Calculated properties

Within r2SCAN, rock-salt indium arsenide is found to have a formation energy of -0.15 eV/atom. In the lab, InAs (F-43m) shows a formation enthalpy of -58.6 kJ/mol (298 K).
Within r2SCAN+U, Na5MnO4 (Pmn21) is found to have a formation energy of -1.65 eV/atom.
KPrF4 (Pnma) was studied in r2SCAN, where its formation energy equals -3.98 eV/atom.
cubic Ba$_{2}$CrSbO$_{6}$ (Fm$\bar{3}$m) was studied in r2SCAN+U, where its formation energy equals -2.57 eV/atom.
Within r2SCAN, tetragonal Pr$_{2}$Ru$_{3}$Ge$_{5}$ (P4/mnc) is found to have a formation energy of -0.67 eV/atom.
orthorhombic Mg(NH$_{3}$)$_{2}$Br$_{2}$ (Pnma) was studied in r2SCAN+rVV10, where its formation energy equals -0.84 eV/atom. When Mg(NH3)2Br2 (phase not stated) is measured, the formation enthalpy is -790 kJ/mol, or -0.74 eV/atom (single crystal).
Within r2SCAN, orthorhombic Cu$_{2}$ZnSnSe$_{2}$S$_{2}$ (Fmm2) is found to have a formation energy of -0.52 eV/atom.
tetragonal BaCdPF (P4/nmm) was studied in r2SCAN, where its formation energy equals -2.05 eV/atom.
Within r2SCAN, double perovskite neodymium magnesium titanate is found to have a formation energy of -3.52 eV/atom.
tetragonal In$_{2}$WO$_{6}$ (P4$_{2}$/mnm) was studied in r2SCAN, where its formation energy equals -2.04 eV/atom.
Within r2SCAN, La4Cu4O4SeS3 (P4mm) is found to have a formation energy of -2.26 eV/atom.
rhombohedral CdIn$_{4}$As$_{4}$Se (R3m) was studied in r2SCAN+rVV10, where its formation energy equals -0.42 eV/atom.
Within r2SCAN, cubic polonium dioxide (Fm$\bar{3}$m) is found to have a formation energy of -1.02 eV/atom. Measurements on PoO2 (Fm-3m) find a formation enthalpy of -60 kcal/mol (298 K).
pyrochlore Nd$_{2}$Pt$_{2}$O$_{7}$ was studied in r2SCAN, where its formation energy equals -2.12 eV/atom.
hexagonal dihafnium sulfide (P6$_{3}$/mmc) was studied in r2SCAN, where its formation energy equals -1.17 eV/atom.
Within r2SCAN+U, monoclinic NaVO$_{2}$ (C2/m) is found to have a formation energy of -2.35 eV/atom.
Within r2SCAN, monoclinic Be$_{2}$Ge$_{2}$As$_{3}$P (C2) is found to have a formation energy of -0.27 eV/atom.
perovskite potassium copper fluoride (I4/mcm) was studied in r2SCAN, where its formation energy equals -2.39 eV/atom.
Within r2SCAN, Cu(AsF6)F (Imma) is found to have a formation energy of -2.13 eV/atom.
Within r2SCAN+U, Ni2InTaO6 (R3) is found to have a formation energy of -2.09 eV/atom.
Within r2SCAN+U+rVV10, triclinic KFeH$_{4}$P$_{4}$O$_{14}$ (P$\bar{1}$) is found to have a formation energy of -2.07 eV/atom.
Within r2SCAN, BaCoOS (Cmcm) is found to have a formation energy of -1.81 eV/atom.
Within r2SCAN, Sr2CoO4 (I4/mmm) is found to have a formation energy of -2.29 eV/atom.
Within r2SCAN+rVV10, orthorhombic CsYZnTe$_{3}$ (Cmcm) is found to have a formation energy of -1.31 eV/atom.